DFT results

Within r2SCAN meta-GGA, GaN in P63mc (wurtzite structure, in shear on (10-10) along [-12-10], other stresses relaxed) is found to have a distance between the Ga-N neighbours that the load stretches most (at 17.5% shear strain) of 1.989 Å, a distance between the Ga-N neighbours that the load stretches most (at 21% shear strain) of 1.998 Å, a distance between the Ga-N neighbours that the load stretches most (at 24.5% shear strain) of 2.008 Å, a distance between the Ga-N neighbours that the load stretches most (at 28% shear strain) of 2.019 Å and a distance between the Ga-N neighbours that the load stretches most (at 31.5% shear strain) of 2.027 Å.